Computed values

- AgAu (P4/mmm): DFT (PBEsol) (remark: doubtful) density of states within about 0.2 eV of the Fermi level 0.233 states/eV per atom
- nickel monosilicide, (100)-oriented slab, approximately 8 Å thick, with Al on the outermost Si sites: DFT (PBEsol) work function 4.19 eV
- (0001) Pt2 Si3 surface (#194), film 12.0 angstroms in thickness: DFT (PBEsol) mean distance to the nearest neighbour 2.426 Å, distance between the film's outermost nuclei 9.981 Å, shortest distance between two atoms 2.345 Å
- alpha-quartz SiO2 (P3221), (0001) surface, 5.5 Å film: PBEsol+D3(BJ) ionization energy 8.31 eV; vs experimental value: SiO2 (amorphous): ionisation energy = 9.4 eV